Simulation summary

Calculations on NaLaHf2Se6 in Amm2 with PBE0@PBE yield a calculated band gap of 1.85 eV.
With SevenNet-l3i5 (machine-learned potential), we obtain for Ba3ZrTi2O9 in P4mm (+2% biaxial strain parallel to (001), zero out-of-plane strain) a strain energy of 12.01 meV atom⁻¹ and an average in-plane normal stress (+ tensile, − compressive) of 6.551 GPa.
With r²SCAN, we obtain for tetragonal CsO2 in I4/mmm a D(E) averaged from about 0.2 eV below to about 0.2 eV above E_F of 2.190 states/eV per atom and an average Fermi velocity of 0.893 10⁵ m/s.
With GGA-PBEsol, we obtain for Fe4Mn in I4/mmm a D_calc of 8.579 g/cm³, a mean nearest-neighbor separation of 2.407 Å, a lattice parameter along the a axis of 2.775 Å, a lattice constant c of 13.99 Å and a ⟨d⟩ from the Mn site to its 8 NNs of 2.403 Å.